NbNiCuZn in P4mm, no. 99 was studied in r²SCAN, where its magnitude of the Ni quadrupole coupling constant equals 1.61 MHz, its highest nuclear quadrupole resonance frequency of nickel equals 0.803 MHz, its electric field gradient Vzz at Cu equals -0.58 ×10²¹ V/m², its η of the EFG at Cu equals 0.00, its magnitude of the Cu quadrupole coupling constant equals 3.07 MHz and its highest nuclear quadrupole resonance frequency of copper equals 1.54 MHz.
Within r²SCAN, Rb3RuO5 in P3121, no. 152 is found to have an E(VB) − E(VB−1) in the spin channel of the valence-band maximum of 0.00 eV and an E_VBM − E_VBM(opposite spin) of 0.05 eV.
Within r²SCAN+rVV10, Na3Er2BiTe6 in C2/m, no. 12 is found to have an electron mass 20° off the ab-plane normal of 0.64 m₀, an electron effective mass along the b axis of 0.92 m₀ and an electron effective mass at 20° from the a axis of 0.93 m₀.
NbSbF10 in P-1, no. 2 was studied in r²SCAN+rVV10, where its average net Bader charge per Nb atom equals 3.13 e, its average net Bader charge per Sb atom equals 3.41 e and its average net Bader charge per F atom equals -0.65 e.
TeSeI2 in Cm, no. 8 was studied in r²SCAN+rVV10, where its formation enthalpy equals 0.0 eV per atom.
Within r²SCAN, La2YCo2 in C2/c, no. 15 is found to have a ħω_p of 2.02 eV, an rms band velocity at the Fermi level of 2.49 ×10⁵ m/s, a ρ·λ of 32.2 ×10⁻¹⁶ Ω m², a minimum unscreened plasma frequency of 1.89 eV, a largest principal plasma frequency of 2.22 eV and a ρ0λ along the best axis of 26.5 ×10⁻¹⁶ Ω m².
ordered RbYTe1.5S0.5 in P3m1, no. 156 was studied in r²SCAN+rVV10, where its calculated spin-orbit-corrected direct band-gap energy equals 1.99 eV.
Gd3GaO6 in Cmc21 was studied in r²SCAN, where its maximum spin moment within an atomic sphere equals 6.86 μB, its average spin splitting within 1 eV below the valence band maximum equals 0.016 eV, its average spin splitting within 1 eV above the conduction band minimum equals 0.005 eV and its energy change from the most favourable altermagnetic order to the most favourable competing order equals 0.1 meV per magnetic atom.
BaPt2O6 in P-31m was studied in r²SCAN, where its maximum spin moment within an atomic sphere equals 0.31 μB.
Within r²SCAN, Hf3Pd in Cmcm, no. 63 is found to have a N(EF) including spin-orbit coupling of 0.91 per eV per atom.
Within r²SCAN+rVV10, NpHBr2 in P63/mmc is found to have an ab-plane effective electron mass of 18 m₀.
Within r²SCAN+U, Ca2Cr2O7 in P-1, no. 2 is found to have a VB effective density of states at 300 K of 1.2e+20 per cm³, an E(VB) − E(VB−1) in the spin channel of the valence-band maximum of 0.01 eV and an E_VBM − E_VBM(opposite spin) of 2.14 eV.
Within r²SCAN, HfCu2Ga2 in I4/mmm, no. 139 is found to have a density of states at the Fermi level of 0.34 per eV per atom.
KGaGe2F8 in P-1, no. 2 was studied in r²SCAN+rVV10, where its hole effective mass at 7 degrees from the crystallographic c direction equals 1.0 m₀, its valence-band hole effective mass at an angle of 21° to the reciprocal axis a* equals 5.4 m₀ and its hole effective mass at 20° from the b axis equals 16 m₀.
Within r²SCAN, ScZrNi2Sn2 in R3m, no. 160 is found to have an abs. cross section per particle volume (small sphere in water, 400–700 nm) of 8.6 μm²/μm³ and an abs. cross section per particle volume (small sphere in water, 700–1350 nm) of 3.0 μm²/μm³.
Ce3NbO4S3 in Pbam, no. 55 was studied in r²SCAN, where its formation enthalpy equals -3.0 eV per atom.
99Ru Mössbauer spectroscopy of Nd3RuO7 in Amm2, no. 38 was studied in r²SCAN, where its isomer shift (IS) at the Ru site relative to Ru metal equals 0.03 mm/s, its e²qQ for Ru equals 0.64 mm/s, its electric field gradient Vzz at Ru equals 8.22 ×10²¹ V/m² and its η of the EFG at Ru equals 0.07.
La6CoZnIn2 in R-3, no. 148 was studied in r²SCAN, where its net magnetization equals 0.0 μ_B/atom.
Within r²SCAN, W2RuB2 in P4/mnc is found to have a number of electrons in occupied 5d states per W atom of 4.8, an EF-referenced center of mass of the occupied W 5d partial DOS of -3.89 eV, a number of electrons in occupied 4d states per Ru atom of 7.1, an EF-referenced center of mass of the occupied Ru 4d partial DOS of -3.57 eV, a number of electrons in occupied 2p states per B atom of 2.6 and an EF-referenced center of mass of the occupied B 2p partial DOS of -5.15 eV.
Within HSE, AgV4Se8 in C2/m, no. 12 is found to have a calculated band-gap energy of 0.0 eV.
SrAgAuZn2 in Imm2, no. 44 was studied in r²SCAN, where its R(450 nm) equals 71 %, its R(550 nm) equals 73 %, its R(633 nm) equals 78 % and its R(650 nm) equals 79 %.
Y7Ni2Te2 in Imm2, no. 44 was studied in r²SCAN, where its saturation magnetic polarisation Js equals 0.036 T and its spin polarization ratio at the Fermi level equals 18 %.
Within r²SCAN, Pd2HfF8 in C2/m, no. 12 is found to have a bulk modulus B of 51 GPa.
Ge2SiF8 in C2/m, no. 12 was studied in r²SCAN+rVV10, where its electron effective mass along a direction 8° from [001] equals 0.64 m₀, its effective electron mass at 8° to the a* axis equals 3.3 m₀ and its electron effective mass along the b axis equals 23 m₀.